Computed values

ordered In<sub>0.25</sub>Al<sub>0.75</sub>As (P-43m, #215), substitutional H on the As site (HAs), alloy with ordered site occupancies
functional: DD-RSH-CAM
nearest-neighbour H–Al distance, charge state +2: 1.73 Å
H displacement from the ideal lattice site, charge state +2: 0.98 Å
nearest-neighbour H–Al distance, charge state 0: 1.84 Å
H displacement from the ideal lattice site, charge state 0: 1.32 Å
nearest-neighbour H–Al distance, charge state -1: 1.59 Å
H displacement from the ideal lattice site, charge state -1: 1.14 Å

Ga3AlP4 (P-43m), H on P's site, an ordered alloy
functional: r2SCAN
nearest-neighbour H–Al distance, charge state +2: 1.66 Å
H displacement from the ideal lattice site, charge state +2: 0.61 Å
nearest-neighbour H–Ga distance, charge state 0: 1.80 Å
H displacement from the ideal lattice site, charge state 0: 1.25 Å
nearest-neighbour H–Ga distance, charge state -1: 1.60 Å
H displacement from the ideal lattice site, charge state -1: 1.22 Å